formula  symmetry  system  theory  formation energy [eV per atom]  measured
AgMg<sub>2</sub>AlS<sub>4</sub>  I-42m  -  r2SCAN+rVV10  -1.28  -
WSeS  P-3m1  -  r2SCAN+rVV10  -0.75  -
GaAl<sub>2</sub>Se<sub>3</sub>  C2/m  -  r2SCAN+D4  -0.77  -
RuNb8O9  Pmmm  no spin  r2SCAN  -2.06  -
ZrTaN2  R-3m  -  r2SCAN  -1.48  -
Li<sub>8</sub>Sn<sub>11</sub>OsBr<sub>32</sub>  C2/m  -  HSEsol  -0.97  -
BiZn<sub>6</sub>IO<sub>8</sub>F<sub>8</sub>  P2/m  -  r2SCAN+rVV10  -1.78  -
Ca<sub>7</sub>Pb<sub>2</sub>Ge<sub>7</sub>F<sub>48</sub>  P1  -  r2SCAN  -3.17  -
LaMo<sub>6</sub>Se<sub>4</sub>S<sub>4</sub>  P1  -  r2SCAN  -1.01  -
CsC<sub>8</sub>  P6/mmm  -  r2SCAN+rVV10  -0.08  CsC8 (phase not stated): formation enthalpy -84.5 kJ/mol (from graphite and excess metal)
VO<sub>2</sub>F  Cc  -  r2SCAN+rVV10  -2.62  -
Sc<sub>5</sub>Ge<sub>2</sub>S<sub>3</sub>  I4/mmm  -  r2SCAN  -1.65  -
BaZr<sub>8</sub>Te<sub>9</sub>  P-6m2  -  r2SCAN  -1.07  -
A15 Nb<sub>3</sub>Ir  -  -  r2SCAN  -0.49  -
beta-ZrSb<sub>2</sub>  -  -  r2SCAN  -0.63  -
Be<sub>3</sub>SiPS<sub>2</sub>Cl<sub>3</sub>  Fmm2  -  r2SCAN+rVV10  -1.19  -
YIrO4  P21/c  -  r2SCAN+rVV10  -2.15  -
La2Lu3YMoSb2  Amm2  -  r2SCAN  -0.67  -
CsTh2Al4Si6  P-3m1  -  r2SCAN  -0.34  -
CaYAlO4  Cmc21  -  HSE06  -3.31  -
SrRhZn  P4/nmm  -  r2SCAN+rVV10  -0.32  -
CoNi<sub>3</sub>Pt<sub>2</sub>  Pm  -  r2SCAN  -0.07  -
Sb<sub>2</sub>O<sub>3</sub>  Pnma  -  r2SCAN  -1.39  Sb2O3 (phase not stated): formation enthalpy -166 kcal/mol, or -1.44 eV/atom (298 K)
MnHPO<sub>3</sub>·H<sub>2</sub>O  Cc  -  r2SCAN+U+rVV10  -1.65  -